Computed values

| Formula | Symmetry | Method | Result |
|---|---|---|---|
| V2Hg3O8 | P21/c, no. 14 | r2SCAN+rVV10 | pressure derivative of the average refractive index (dn/dP) 24.20 10⁻³ per GPa; highest photoelastic stress coefficient 27.6 per TPa; highest value of the Brillouin figure n⁷p²/(ρv) 579.8 10⁻⁹ m² s/kg |
| K2BaSnTe4 | I-42m | r2SCAN+rVV10 | pressure derivative of the average refractive index (dn/dP) 65.83 10⁻³ per GPa; maximum acousto-optical figure of merit n⁶p²/(ρv³) for longitudinal sound waves 175.3 10⁻¹⁵ s³/kg; highest value of the Brillouin figure n⁷p²/(ρv) 1755.2 10⁻⁹ m² s/kg |
| KSbS2 | P21/c, no. 14 | r2SCAN+rVV10 | pressure derivative of the average refractive index (dn/dP) 95.78 10⁻³ per GPa; maximum acousto-optical figure of merit n⁶p²/(ρv³) for longitudinal sound waves 368.4 10⁻¹⁵ s³/kg; highest value of the Brillouin figure n⁷p²/(ρv) 4600.3 10⁻⁹ m² s/kg |
| LaTaF8 | P-4 | r2SCAN | pressure derivative of the average refractive index (dn/dP) 4.00 10⁻³ per GPa; highest photoelastic stress coefficient 4.83 per TPa; maximum acousto-optical figure of merit n⁶p²/(ρv³) for longitudinal sound waves 1.80 10⁻¹⁵ s³/kg; highest value of the Brillouin figure n⁷p²/(ρv) 62.0 10⁻⁹ m² s/kg |
| Ca2PCl | R-3m, no. 166 | r2SCAN+rVV10 | pressure derivative of the average refractive index (dn/dP) 21.09 10⁻³ per GPa; highest photoelastic stress coefficient 7.8 per TPa; maximum acousto-optical figure of merit n⁶p²/(ρv³) for longitudinal sound waves 16.78 10⁻¹⁵ s³/kg; highest value of the Brillouin figure n⁷p²/(ρv) 804.1 10⁻⁹ m² s/kg |
| Cu3RbBr2Cl2 | C2, no. 5 | r2SCAN | pressure derivative of the average refractive index (dn/dP) 67.89 10⁻³ per GPa; maximum acousto-optical figure of merit n⁶p²/(ρv³) for longitudinal sound waves 109.73 10⁻¹⁵ s³/kg; highest value of the Brillouin figure n⁷p²/(ρv) 1005 10⁻⁹ m² s/kg |
| RbBSe3 | P21/c | r2SCAN+rVV10 | pressure derivative of the average refractive index (dn/dP) 60.31 10⁻³ per GPa; highest photoelastic stress coefficient 38.97 per TPa; maximum acousto-optical figure of merit n⁶p²/(ρv³) for longitudinal sound waves 99.7 10⁻¹⁵ s³/kg; highest value of the Brillouin figure n⁷p²/(ρv) 1817.5 10⁻⁹ m² s/kg |
| Ba5CaC12O12N12 | R-3 | r2SCAN+rVV10 | pressure derivative of the average refractive index (dn/dP) 12.36 10⁻³ per GPa; highest photoelastic stress coefficient 24 per TPa; maximum acousto-optical figure of merit n⁶p²/(ρv³) for longitudinal sound waves 8.47 10⁻¹⁵ s³/kg; highest value of the Brillouin figure n⁷p²/(ρv) 290.5 10⁻⁹ m² s/kg |
| RbAsH2 | C2, no. 5 | r2SCAN+rVV10 | pressure derivative of the average refractive index (dn/dP) 56.23 10⁻³ per GPa; highest photoelastic stress coefficient 48.58 per TPa; maximum acousto-optical figure of merit n⁶p²/(ρv³) for longitudinal sound waves 158.98 10⁻¹⁵ s³/kg; highest value of the Brillouin figure n⁷p²/(ρv) 596 10⁻⁹ m² s/kg |
| rubidium germyl | P21/m, no. 11 | r2SCAN | pressure derivative of the average refractive index (dn/dP) 64.67 10⁻³ per GPa; highest photoelastic stress coefficient 19.42 per TPa; maximum acousto-optical figure of merit n⁶p²/(ρv³) for longitudinal sound waves 92.16 10⁻¹⁵ s³/kg; highest value of the Brillouin figure n⁷p²/(ρv) 1049.9 10⁻⁹ m² s/kg |
| cadmium aluminum selenide | Fd-3m, no. 227 | r2SCAN | pressure derivative of the average refractive index (dn/dP) -5.53 10⁻³ per GPa; highest photoelastic stress coefficient 39.35 per TPa; maximum acousto-optical figure of merit n⁶p²/(ρv³) for longitudinal sound waves 13.06 10⁻¹⁵ s³/kg; highest value of the Brillouin figure n⁷p²/(ρv) 26.6 10⁻⁹ m² s/kg |
| K2CsAs7P4 | P1, no. 1 | r2SCAN | pressure derivative of the average refractive index (dn/dP) 186.79 10⁻³ per GPa; highest photoelastic stress coefficient 198.96 per TPa; maximum acousto-optical figure of merit n⁶p²/(ρv³) for longitudinal sound waves 995.51 10⁻¹⁵ s³/kg; highest value of the Brillouin figure n⁷p²/(ρv) 5494 10⁻⁹ m² s/kg |
| rhombohedral caesium lead fluoride | - | r2SCAN+rVV10 | pressure derivative of the average refractive index (dn/dP) 13.41 10⁻³ per GPa; maximum acousto-optical figure of merit n⁶p²/(ρv³) for longitudinal sound waves 9.70 10⁻¹⁵ s³/kg; highest value of the Brillouin figure n⁷p²/(ρv) 151.9 10⁻⁹ m² s/kg |
| rubidium dititanate | C2/m, no. 12 | r2SCAN+rVV10 | pressure derivative of the average refractive index (dn/dP) 6.78 10⁻³ per GPa; highest photoelastic stress coefficient 6.9 per TPa; maximum acousto-optical figure of merit n⁶p²/(ρv³) for longitudinal sound waves 3.24 10⁻¹⁵ s³/kg; highest value of the Brillouin figure n⁷p²/(ρv) 188.6 10⁻⁹ m² s/kg |
| BaS2 | I4/mcm | r2SCAN+rVV10 | pressure derivative of the average refractive index (dn/dP) 16.26 10⁻³ per GPa; highest photoelastic stress coefficient 27.8 per TPa; maximum acousto-optical figure of merit n⁶p²/(ρv³) for longitudinal sound waves 18.99 10⁻¹⁵ s³/kg; highest value of the Brillouin figure n⁷p²/(ρv) 346.9 10⁻⁹ m² s/kg |
| BiNaO2 | C2/c, no. 15 | r2SCAN+rVV10 | pressure derivative of the average refractive index (dn/dP) 27.51 10⁻³ per GPa; highest photoelastic stress coefficient 29.89 per TPa; maximum acousto-optical figure of merit n⁶p²/(ρv³) for longitudinal sound waves 64.63 10⁻¹⁵ s³/kg; highest value of the Brillouin figure n⁷p²/(ρv) 1513 10⁻⁹ m² s/kg |
| olivine-type lithium tetraiodozincate | - | r2SCAN+rVV10 | pressure derivative of the average refractive index (dn/dP) 43.13 10⁻³ per GPa; highest photoelastic stress coefficient 5.8 per TPa; maximum acousto-optical figure of merit n⁶p²/(ρv³) for longitudinal sound waves 39.49 10⁻¹⁵ s³/kg; highest value of the Brillouin figure n⁷p²/(ρv) 484.2 10⁻⁹ m² s/kg |
| BiLi3Se3 | R3c, no. 161 | r2SCAN+rVV10 | pressure derivative of the average refractive index (dn/dP) 50.41 10⁻³ per GPa; highest photoelastic stress coefficient 59.51 per TPa; maximum acousto-optical figure of merit n⁶p²/(ρv³) for longitudinal sound waves 268.8 10⁻¹⁵ s³/kg; highest value of the Brillouin figure n⁷p²/(ρv) 1393.6 10⁻⁹ m² s/kg |
| CuLuS2 | P3m1, no. 156 | r2SCAN | pressure derivative of the average refractive index (dn/dP) 12.54 10⁻³ per GPa; highest photoelastic stress coefficient 27 per TPa; maximum acousto-optical figure of merit n⁶p²/(ρv³) for longitudinal sound waves 17.07 10⁻¹⁵ s³/kg |
| AgCsCl2 | Cmcm, no. 63 | r2SCAN+rVV10 | pressure derivative of the average refractive index (dn/dP) 23.55 10⁻³ per GPa; highest photoelastic stress coefficient 32.48 per TPa; maximum acousto-optical figure of merit n⁶p²/(ρv³) for longitudinal sound waves 32.6 10⁻¹⁵ s³/kg; highest value of the Brillouin figure n⁷p²/(ρv) 410.5 10⁻⁹ m² s/kg |
| CdRb6Br8F32 | P422, no. 89 | r2SCAN+rVV10 | pressure derivative of the average refractive index (dn/dP) 21.21 10⁻³ per GPa; maximum acousto-optical figure of merit n⁶p²/(ρv³) for longitudinal sound waves 28.2 10⁻¹⁵ s³/kg; highest value of the Brillouin figure n⁷p²/(ρv) 280 10⁻⁹ m² s/kg |
| rubidium hydroselenide | P21/m, no. 11 | r2SCAN+rVV10 | pressure derivative of the average refractive index (dn/dP) 42.66 10⁻³ per GPa; maximum acousto-optical figure of merit n⁶p²/(ρv³) for longitudinal sound waves 50.97 10⁻¹⁵ s³/kg; highest value of the Brillouin figure n⁷p²/(ρv) 346.5 10⁻⁹ m² s/kg |
| SnGa2Br4 | C2/m, no. 12 | r2SCAN+rVV10 | pressure derivative of the average refractive index (dn/dP) 98.10 10⁻³ per GPa; highest photoelastic stress coefficient 69.24 per TPa; maximum acousto-optical figure of merit n⁶p²/(ρv³) for longitudinal sound waves 453.4 10⁻¹⁵ s³/kg; highest value of the Brillouin figure n⁷p²/(ρv) 7681.7 10⁻⁹ m² s/kg |
| Zr3Cs4Se14 | C2/c, no. 15 | r2SCAN+rVV10 | pressure derivative of the average refractive index (dn/dP) 85.21 10⁻³ per GPa; highest photoelastic stress coefficient 58.6 per TPa; maximum acousto-optical figure of merit n⁶p²/(ρv³) for longitudinal sound waves 329.96 10⁻¹⁵ s³/kg; highest value of the Brillouin figure n⁷p²/(ρv) 2219.3 10⁻⁹ m² s/kg |
| NaPaKr2Cl6 | Fm-3m | r2SCAN+rVV10 | pressure derivative of the average refractive index (dn/dP) 38.38 10⁻³ per GPa; highest photoelastic stress coefficient 29.6 per TPa; maximum acousto-optical figure of merit n⁶p²/(ρv³) for longitudinal sound waves 43.39 10⁻¹⁵ s³/kg; highest value of the Brillouin figure n⁷p²/(ρv) 284 10⁻⁹ m² s/kg |
| Na2TiBr6 | P-31m | r2SCAN | pressure derivative of the average refractive index (dn/dP) 45.18 10⁻³ per GPa; highest photoelastic stress coefficient 66.62 per TPa; maximum acousto-optical figure of merit n⁶p²/(ρv³) for longitudinal sound waves 111.08 10⁻¹⁵ s³/kg; highest value of the Brillouin figure n⁷p²/(ρv) 1231.7 10⁻⁹ m² s/kg |
| RbScSn2O6 | C2/m | r2SCAN | pressure derivative of the average refractive index (dn/dP) 3.70 10⁻³ per GPa; highest photoelastic stress coefficient 12.8 per TPa; maximum acousto-optical figure of merit n⁶p²/(ρv³) for longitudinal sound waves 2.07 10⁻¹⁵ s³/kg; highest value of the Brillouin figure n⁷p²/(ρv) 60.2 10⁻⁹ m² s/kg |
| La3MoO6(BO3) | P63 | r2SCAN+rVV10 | pressure derivative of the average refractive index (dn/dP) 3.45 10⁻³ per GPa; highest photoelastic stress coefficient 3 per TPa; maximum acousto-optical figure of merit n⁶p²/(ρv³) for longitudinal sound waves 1.50 10⁻¹⁵ s³/kg; highest value of the Brillouin figure n⁷p²/(ρv) 94.7 10⁻⁹ m² s/kg |
| Ca2AsCl | R-3m, no. 166 | r2SCAN+rVV10 | pressure derivative of the average refractive index (dn/dP) 23.82 10⁻³ per GPa; highest photoelastic stress coefficient 12.7 per TPa; maximum acousto-optical figure of merit n⁶p²/(ρv³) for longitudinal sound waves 29.88 10⁻¹⁵ s³/kg |
| antifluorite disodium telluride | - | r2SCAN | pressure derivative of the average refractive index (dn/dP) 5.18 10⁻³ per GPa; highest photoelastic stress coefficient 10.98 per TPa; maximum acousto-optical figure of merit n⁶p²/(ρv³) for longitudinal sound waves 1.40 10⁻¹⁵ s³/kg |
| tetragonal barium dioxide | - | r2SCAN+rVV10 | pressure derivative of the average refractive index (dn/dP) 4.55 10⁻³ per GPa; highest photoelastic stress coefficient 11.2 per TPa; maximum acousto-optical figure of merit n⁶p²/(ρv³) for longitudinal sound waves 12.04 10⁻¹⁵ s³/kg; highest value of the Brillouin figure n⁷p²/(ρv) 165.8 10⁻⁹ m² s/kg |
| matlockite-type calcium fluoride bromide | - | r2SCAN | pressure derivative of the average refractive index (dn/dP) 42.49 10⁻³ per GPa; highest photoelastic stress coefficient 23.95 per TPa; maximum acousto-optical figure of merit n⁶p²/(ρv³) for longitudinal sound waves 100.51 10⁻¹⁵ s³/kg; highest value of the Brillouin figure n⁷p²/(ρv) 313.2 10⁻⁹ m² s/kg |